With PET-MAD-S 1.6 (machine-learned potential), we obtain for a neutral vacancy on the platinum sublattice (V_{Pt}) (next to 8 Pt and 4 Sn) in Pt6GaSn (P4/mmm) (32-atom cell, μi = μi(pure element)) a defect formation energy of 0.9 eV. With SCAN, we obtain for a neutral aluminum-on-scandium antisite defect (Al_{Sc}) in LuInScAlO6 (R3) (40-atom cell, μi = μi(pure element)) (remark: doubtful: it includes the strain energy of another functional's geometry) a defect formation energy of 2.1 eV. With MACE-MPA-0 (machine-learned potential), we obtain for neutral hydrogen at an interstitial site (H_{i}) in HfZrTi2O8 (Pm) (24-atom cell, μi = μi(pure element)) a defect formation energy of -0.1 eV. With rev-vdW-DF2, we obtain for a neutral vacancy on the gallium sublattice (V_{Ga}) (site 2 of 3) in ordered In0.25Ga0.75S (P3m1) (32-atom cell, μi = μi(pure element)) a defect formation energy of 3.3 eV.